First-principles data

Calculations on a Zn atom (bonded to 4 O; 3.78 Å from the defect) at interstitial H (charge -1; as H on metal; nearest metals Zn at 1.6 Å, Zn at 1.8 Å, Zn at 3.3 Å, Ga at 3.4 Å and Ga at 3.7 Å) in amorphous InGaZnO4 of low density (5.24 g/cm³) with LAK on r2SCAN geometries (remark: such values missed their lab check; a learned potential made the glass; usually not the lowest form at this charge) yield a ⁶⁷Zn quadrupole coupling C_Q (eQV_zz/h) of -28.2 MHz.
Calculations on a Zn atom (bonded to 4 O; 3.56 Å from the defect) at an O vacancy holding one H (charge -1; as H on metal; the missing O was bonded to 2 Ga and 1 Zn; nearest metals Ga at 1.6 Å, Zn at 2.0 Å, In at 3.0 Å, Zn at 3.2 Å and Zn at 3.4 Å) in amorphous In-Ga-Zn oxide (In:Ga:Zn = 1:1:2) with LAK on r2SCAN geometries (remark: such values missed their lab check; a learned potential made the glass; it may ionize in a larger cell; metals trap two of the electrons, and in HSE06 such forms are almost never as stable as charge +1; includes a lasting rearrangement of the glass) yield a ⁶⁷Zn quadrupole coupling C_Q (eQV_zz/h) of -12.9 MHz.
Calculations on a Zn atom (bonded to 4 O; 3.63 Å from the defect) at an O vacancy holding one H (charge -1; as H on metal; the missing O was bonded to 4 Zn; nearest metals Zn at 1.1 Å, Zn at 1.6 Å, Zn at 2.2 Å, Zn at 3.2 Å and Zn at 3.3 Å) in amorphous In-Ga-Zn oxide (In:Ga:Zn = 1:1:4) with DFT (r2SCAN) (remark: such values missed their lab check; a learned potential made the glass; metals trap two of the electrons, and in HSE06 such forms are almost never as stable as charge +1; includes a lasting rearrangement of the glass) yield a ⁶⁷Zn quadrupole coupling C_Q (eQV_zz/h) of -20.5 MHz and a η (EFG) of 0.61.
Calculations on a Zn atom (bonded to 4 O; 3.47 Å from the defect) at an O vacancy holding one H (charge -1; as H on metal; the missing O was bonded to 2 In and 1 Ga; nearest metals In at 1.9 Å, In at 2.1 Å, Ga at 2.9 Å, In at 3.1 Å and Ga at 3.2 Å) in a-In–Ga–Zn–O with cation ratio In:Ga:Zn = 4:2:3 with DFT (r2SCAN) (remark: such values missed their lab check; a learned potential made the glass; it may ionize in a larger cell; metals trap two of the electrons, and in HSE06 such forms are almost never as stable as charge +1; includes a lasting rearrangement of the glass) yield a ⁶⁷Zn quadrupole coupling C_Q (eQV_zz/h) of -16.8 MHz and a η (EFG) of 0.63.
Calculations on a Zn atom (bonded to 4 O at 1.87 to 2.08 Å) in amorphous In-Ga-Zn oxide (In:Ga:Zn = 3:1:2) (defect-free, quenched sample 4) with HSE06 on r2SCAN geometries (remark: such values missed their lab check; a learned potential made the glass) yield a ⁶⁷Zn quadrupole coupling C_Q (eQV_zz/h) of 22.2 MHz.
With LAK on r2SCAN geometries, we obtain for a Zn atom (bonded to 4 O; 3.75 Å from the defect) at an O vacancy (charge +2; the missing O was bonded to 1 In and 3 Zn; nearest metals Zn at 1.8 Å, Zn at 2.4 Å, Zn at 2.5 Å, Zn at 2.9 Å and In at 3.2 Å) in a-In–Ga–Zn–O with cation ratio In:Ga:Zn = 5:1:6 (remark: such values missed their lab check; a learned potential made the glass) a ⁶⁷Zn quadrupole coupling C_Q (eQV_zz/h) of 13.3 MHz.
With DFT (r2SCAN), we obtain for a Zn atom (bonded to 4 O; 2.64 Å from the defect) at interstitial H (charge +1; as a hydroxyl; nearest metals Zn at 2.5 Å, In at 2.6 Å, Zn at 2.6 Å, Zn at 2.6 Å and Zn at 2.6 Å) in amorphous In-Zn oxide (In:Zn = 1:3) (remark: such values missed their lab check; a learned potential made the glass) a ⁶⁷Zn quadrupole coupling C_Q (eQV_zz/h) of -17.4 MHz and a η (EFG) of 0.75.
With r2SCAN with semicore states, we obtain for a Zn atom (bonded to 4 O at 1.91 to 2.06 Å) (the higher in coupling of 2 such) in a-GaZnO (Ga:Zn = 1:5) (pristine, quenched model 2) (remark: such values missed their lab check; a learned potential made the glass) a ⁶⁷Zn quadrupole coupling C_Q (eQV_zz/h) of 24.0 MHz.
Calculations on a Zn atom (neighbours O at 1.90, 1.91, 2.05 and 2.31 Å; nearest metal Ga at 3.21 Å; 3.06 Å from the defect) at an O vacancy (charge +2; the missing O was bonded to 3 In and 1 Zn; nearest metals In at 2.1 Å, In at 2.4 Å, Zn at 2.5 Å, In at 2.8 Å and Zn at 3.1 Å) in a-In–Ga–Zn–O with cation ratio In:Ga:Zn = 2:1:1 with HSE06 on r2SCAN geometries (remark: such values missed their lab check; a learned potential made the glass; includes a lasting rearrangement of the glass) yield a ⁶⁷Zn quadrupole coupling C_Q (eQV_zz/h) of 32.7 MHz and a η (EFG) of 0.83.
Calculations on a Zn atom (bonded to 4 O at 1.96 to 2.12 Å) in a-InZnO (In:Zn = 1:5) (pristine, quenched model 1) with DFT (r2SCAN) (remark: such values missed their lab check; a learned potential made the glass) yield a ⁶⁷Zn quadrupole coupling C_Q (eQV_zz/h) of -15.5 MHz and a η (EFG) of 0.88.
Calculations on a Zn atom (bonded to 4 O; 2.36 Å from the defect) at an O vacancy (charge 0; the missing O was bonded to 1 In, 1 Ga and 2 Zn; nearest metals Ga at 1.6 Å, In at 1.7 Å, Zn at 2.4 Å, Zn at 2.5 Å and Zn at 3.5 Å) in a-In–Ga–Zn–O with cation ratio In:Ga:Zn = 4:1:1 with HSE06 on r2SCAN geometries (remark: such values missed their lab check; a learned potential made the glass; the sign means little, as η is near 1) yield a ⁶⁷Zn quadrupole coupling C_Q (eQV_zz/h) of 26.7 MHz.
With r2SCAN with semicore states, we obtain for a Zn atom (bonded to 4 O at 1.94 to 2.06 Å) in a-In–Ga–Zn–O with cation ratio In:Ga:Zn = 1:3:6 (pristine, quenched model 2) (remark: such values missed their lab check; a learned potential made the glass) a ⁶⁷Zn quadrupole coupling C_Q (eQV_zz/h) of 30.9 MHz.
Calculations on a Zn atom (neighbours O at 1.90, 2.09, 2.11 and 2.43 Å; H at 1.67 Å; nearest metal In at 2.94 Å; 1.67 Å from the defect) at an O vacancy holding one H (charge -1; as H on metal; the missing O was bonded to 1 In and 2 Ga; nearest metals Ga at 1.5 Å, Ga at 1.7 Å, In at 2.7 Å, Zn at 3.1 Å and In at 3.5 Å) in amorphous In-Ga-Zn oxide (In:Ga:Zn = 1:3:2) with HSE06 on r2SCAN geometries (remark: such values missed their lab check; a learned potential made the glass; metals trap two of the electrons, and in HSE06 such forms are almost never as stable as charge +1) yield a ⁶⁷Zn quadrupole coupling C_Q (eQV_zz/h) of -33.8 MHz and a η (EFG) of 0.36.
Calculations on a Zn atom (bonded to 5 O; 2.86 Å from the defect) at an O vacancy (charge 0; the missing O was bonded to 4 In; nearest metals In at 1.7 Å, In at 1.8 Å, In at 2.5 Å, Zn at 2.9 Å and In at 2.9 Å) in a-InZnO (In:Zn = 1:2) with LAK on r2SCAN geometries (remark: such values missed their lab check; a learned potential made the glass; includes a lasting rearrangement of the glass) yield a ⁶⁷Zn quadrupole coupling C_Q (eQV_zz/h) of 13.9 MHz.
With r2SCAN with semicore states, we obtain for a Zn atom (bonded to 4 O at 1.85 to 2.05 Å) in a-In–Ga–Zn–O with cation ratio In:Ga:Zn = 2:1:2 (pristine, quenched model 2) (remark: such values missed their lab check; a learned potential made the glass) a ⁶⁷Zn quadrupole coupling C_Q (eQV_zz/h) of -24.9 MHz.
Calculations on a Zn atom (bonded to 4 O at 1.92 to 2.12 Å) in a-In–Ga–Zn–O with cation ratio In:Ga:Zn = 2:2:1 (pristine, quenched model 3) with DFT (r2SCAN) (remark: such values missed their lab check; a learned potential made the glass; the sign means little, as η is near 1) yield a ⁶⁷Zn quadrupole coupling C_Q (eQV_zz/h) of 23.6 MHz and a η (EFG) of 0.90.